Calculated properties

Within r²SCAN, YLiS₂ (P2/m) is found to have a lowest optical phonon at the zone centre (negative if imaginary) of 97.18 cm⁻¹, a mean electronic relative permittivity of 4.731 and a long-wavelength refractive index (mean over directions) of 2.175.